Calculated properties

## SrCuCmSe<sub>3</sub> [Cmcm]
r2SCAN+rVV10 results
distance to the next valence band of its spin: 0.00 eV

## CsTiI<sub>3</sub> [C2/c]
r2SCAN+U+rVV10 results
distance to the next valence band of its spin: 0.00 eV

## Th4Cm3O14 [C2/m]
r²SCAN results
distance to the next valence band of its spin: 0.02 eV

## RbGdSiSe<sub>4</sub> [P2<sub>1</sub>]
r2SCAN+rVV10 results
distance to the next valence band of its spin: 0.01 eV

## La<sub>3</sub>Co<sub>2</sub>O<sub>9</sub> [Cc]
r2SCAN+U results
distance to the next valence band of its spin: 0.00 eV

## RbAuInCl<sub>6</sub> [C2]
r2SCAN+rVV10 results
distance to the next valence band of its spin: 0.86 eV

## Rb<sub>2</sub>PbPu<sub>3</sub>O<sub>12</sub> [R-3m]
r²SCAN results
distance to the next valence band of its spin: 0.39 eV

## Tl3Y2USe6 [C2/m, no. 12]
r2SCAN+rVV10 results
distance to the next valence band of its spin: 0.00 eV

## AcCdCr<sub>2</sub>O<sub>8</sub> [I-4m2]
r2SCAN+U results
distance to the next valence band of its spin: 2.00 eV

## Li2AgPtF8 [Cmmm]
r²SCAN results
distance to the next valence band of its spin: 0.22 eV

## PbCdMn2Br8 [P2/m]
r2SCAN+U+rVV10 results
distance to the next valence band of its spin: 0.10 eV

## C<sub>14</sub>H<sub>14</sub>CoN<sub>2</sub>O<sub>8</sub> [P-1]
r2SCAN+rVV10 results
distance to the next valence band of its spin: 0.11 eV

## GeVO<sub>4</sub> [Cmmm]
r2SCAN+U results
distance to the next valence band of its spin: 0.84 eV

## Cs<sub>2</sub>Co<sub>3</sub>(N<sub>3</sub>)<sub>8</sub> [P2<sub>1</sub>/c]
r²SCAN results
distance to the next valence band of its spin: 0.03 eV

## Am<sub>2</sub>ReO<sub>5</sub> [I4/m]
r²SCAN results
distance to the next valence band of its spin: 0.00 eV

## AgCrZrS<sub>4</sub> [P2]
r²SCAN results
distance to the next valence band of its spin: 0.23 eV

## AcCmZr<sub>2</sub>O<sub>7</sub> [Imma]
r²SCAN results
distance to the next valence band of its spin: 0.36 eV

## ordered Mg<sub>0.5</sub>Zn<sub>0.5</sub>Ni<sub>2</sub>O<sub>4</sub> [C2/m]
r2SCAN+U results
distance to the next valence band of its spin: 0.14 eV

## RbAlCrF6 [Imma]
r2SCAN+U results
distance to the next valence band of its spin: 0.00 eV

## RbSrMoF6 [Imma, no. 74]
r2SCAN+U results
distance to the next valence band of its spin: 0.00 eV
distance to the valence top of the other spin: 2.54 eV

## GdHoCu<sub>2</sub>O<sub>2</sub>S<sub>2</sub> [P4mm]
r²SCAN results
distance to the next valence band of its spin: 0.00 eV

## NaTlTcCl<sub>6</sub> [P-31c]
r2SCAN+rVV10 results
distance to the next valence band of its spin: 0.00 eV

## CsCd<sub>2</sub>MnBr<sub>8</sub> [P-1]
r2SCAN+U+rVV10 results
distance to the next valence band of its spin: 0.02 eV

## RbCm(SO<sub>4</sub>)<sub>2</sub> [P2/c]
r²SCAN results
distance to the next valence band of its spin: 0.00 eV